First-principles data

a-In–Ga–Zn–O with cation ratio In:Ga:Zn = 1:3:6, Zn atom (bonded to 5 O; to 4 O without the defect; 3.86 Å from the defect) at an O vacancy holding one H (charge -1; as H on metal; the missing O was bonded to 2 Ga and 2 Zn; nearest metals Ga at 1.8 Å, Ga at 2.2 Å, Zn at 2.4 Å, Zn at 2.6 Å and Zn at 2.9 Å) by LAK on r2SCAN geometries (remark: such values missed their lab check; a learned potential made the glass; metals trap two of the electrons, and in HSE06 such forms are almost never as stable as charge +1) => ⁶⁷Zn C_Q 19.3 MHz
clean cobalt (0001) surface, reaction Hf(NMe2)4 → C8H23HfN4* + H* (by C-H scission; Hf(NMe2)4 = tetrakis(dimethylamido)hafnium) at a full inhibitor layer of acetylacetone (enol) (bound by Hacac → C5H7O2* + ½ H2; 2.7 per nm²), surface cell area 1.47 nm², p = 10 Pa by transition-state theory on rev-vdW-DF2//r2SCAN+rVV10 (remark: not checked against measurements; a product has no bond to the surface, and might desorb; from a constrained structure, not a true saddle; the inhibitors move aside, over an unknown barrier; with estimated vibrations) => log10(k_−1/s⁻¹) for the reverse step at 250 °C 6.9
otherwise H-passivated Si(001)-2×1 surface, reaction Ge2H6(g) → Ge2H5* + H* (dissociative adsorption) at the two atoms of one dimer (bare Ge and bare Ge), slab model with a 2.36 nm² lateral cell by RPBE//r2SCAN+rVV10 (remark: r2SCAN+rVV10 missed its lab check on barriers) => activation energy from the adsorbed state 0.37 eV, ΔETS with reactants at infinite separation as reference 0.62 eV, reverse barrier 1.72 eV, energetic span δE, max(Ej − Ei) with state j after state i 0.62 eV
O vacancy near the amorphous SiO2/amorphous InGaZnO4 interface, 3.1 Å into the amorphous InGaZnO4 from interface 2, total charge +2, reaction: H in the O vacancy + H on a nearby anion → the vacancy + H2 by HISS (remark: one path at one site in one model; the H2 is bound to the site; the end is hardly a minimum; the reactants have a lower arrangement; not checked against measurements) => energy of reaction (final minus initial state) 1.16 eV
gas-phase reaction [Zr(SMe)4]2 → 2 Zr(SMe)4 by ωB97M-V//PBE0-D3(BJ) (remark: not checked against measurements) => dissociation enthalpy at 298 K 197.1 kJ/mol, ΔG_rxn at 298 K and 1 bar 115 kJ/mol, ΔG_rxn at 500 K and 1 bar 66 kJ/mol, ΔG_rxn at 700 K and 1 bar 20 kJ/mol
TiN(111), with a full layer of O in the places of the next N, and H on one O in three, reaction O-H* + Mo(NMe2)4 → O-Mo(NMe2)3* + HNMe2 (Mo(NMe2)4 = tetrakis(dimethylamido)molybdenum), 0.93 nm² cell by rev-vdW-DF2//r2SCAN+rVV10 (remark: not checked against measurements) => reaction energy between isolated reactants and isolated products -1.59 eV
α-cristobalite SiO2(101) surface with 4.9 single silanol groups per nm², band of the O-H stretch of weakly hydrogen-bonded OH bonded to Si (the higher in wavenumber of 2 such; 2 modes per cell) at the reacting site after the step O-H* + HfBr4 → O-HfBr3* + HBr, computational cell 1.6 nm² in area by rev-vdW-DF2 (remark: such values missed their lab check in r2SCAN+rVV10; the product may have lower forms) => intensity-weighted centroid of the harmonic frequencies 3632 1/cm
InGaZnO4 in a low-density amorphous state at 5.53 g/cm³, Ga atom (bonded to 4 O; 3.93 Å from the defect) at an O vacancy holding one H (charge -1; as H on metal; the missing O was bonded to 2 In and 1 Zn; nearest metals Zn at 1.7 Å, In at 1.7 Å, In at 2.3 Å, Zn at 3.2 Å and In at 3.3 Å) by LAK on r2SCAN geometries (remark: such values missed their lab check; a learned potential made the glass; metals trap two of the electrons, and in HSE06 such forms are almost never as stable as charge +1) => C_Q(⁷¹Ga) 15.2 MHz
wurtzite ZnO in P63mc, S on O's site next to Sn on Zn's site, charge +2, C3v symmetry, local vibrational mode: the 2nd highest of 2 found about its light atoms, 2-fold degenerate, in a phonon gap by PBEsol at r2SCAN's lattice (remark: its lab check passed, but had no case like this; further local modes may be missing) => harmonic frequency ω 322 1/cm
rutile-structured TiO2, C2 film, (100) orientation, epitaxially clamped to MoO2, axes of the rutile aristotype by PBEsol (remark: the same calculation in r2SCAN+rVV10 missed its lab check; r2SCAN+rVV10 missed a lab check of how strain shifts anatase's soft mode; undoped rutile TiO2 comes out much too soft) => soft phonon frequency for polarization along a 132 1/cm, b-axis soft-mode frequency 129 1/cm, wavenumber of the soft transverse optical phonon polarised along c 174 1/cm, soft-mode fraction of the ionic dielectric tensor component ε_ion,aa 0.13, Δε_soft/ε_ion along b 0.23, c-axis soft-mode contribution normalized to the c-axis ionic dielectric constant 0.94
bare rutile GeO2(110) with atomic Cl adsorbed, areal density of adsorbates: 0.93 nm⁻² by RPBE-D3//r2SCAN+rVV10 (remark: not checked against measurements; depends on the slab's thickness) => binding energy to the surface (negative if bound) -1.03 eV, binding energy relative to ½ Cl2 (negative = more stable than ½ Cl2) 0.27 eV
the gas-phase dissociative electron attachment e⁻ + SnH2(NHMe2) → SnH2⁻ + HNMe2 by CCSD(T)//ωB97X-D3(BJ) (remark: not checked against measurements) => thermochemical threshold at 0 K -0.10 eV